DFT results

Compound, Space group, Case, Theory, Remark, Calculated E_gap [eV], observed
TlGaBi2, "P4/mmm, #123", at 6 GPa, LAK, -, 0.0, -
TaMo, "R-3m, #166", -, DFT (PBE), -, 0.0, -
In2Ga2P3Sb, "Pm, #6", on the lattice of In2Ga2As3Sb, DFT (PBE), -, 0.0, -
Si7Ge, "P-43m, #215", -, GW (G₀W₀@PBE), -, 0.9, -
InGa6AlN8, "Pm, #6", -1% biaxial strain in the (010) plane, DFT (r2SCAN), -, 2.1, -
Cd2SSe, -, sheet, DFT (PBEsol), -, 0.2, -
MoFeGa, "I4mm, #107", +1.2% uniaxial strain along [001], DFT (PBEsol), doubtful, 0.0, -
SbGaNAs, "Pm, #6", -, PBE+D3, -, 0.0, -
Au4NF, "P-43m, #215", at 10 GPa, B3LYP, -, 1.3, -
Ta2MoRu3Si3, "Amm2, #38", on the lattice of Zr2MoRu3Si3, DFT (r2SCAN), -, 0.0, -
cubic perovskite RbPbBr3, -, on the lattice of CsPbBr3, GW (G₀W₀@PBE), -, 2.5, -
Pb2Si4CGe5, "P3m1, #156", -, DFT (PBE), -, 0.0, -
MoSiC2, "R3m, #160", -, revTPSS, -, 0.0, -
HfPbCSn, P3m1, -, DFT (PBEsol), -, 0.0, -
LaAlO3, "I4/mcm, #140", +4.5% shear strain between [110] and [001], DFT (PBE), -, 3.6, "unstrained LaAlO3 (perovskite, R-3c): band gap = 5.6 eV"
SnSi3Ge4, "P-43m, #215", -2% biaxial strain in the (001) plane, DFT (PBE), -, 0.2, -